Within HSE06 hybrid DFT, Cs2NiBi2 (space group Cmcm) is found to have a calculated direct band gap of 1.302 eV.
In the lab, unstrained CdSnAs2 (chalcopyrite, I-42d) shows a band gap of 0.26 eV (298 K). chalcopyrite cadmium tin arsenide (-1.5% biaxial strain in the (110) plane) was studied in HSE06 hybrid DFT, where its calculated direct band gap equals 0.349 eV.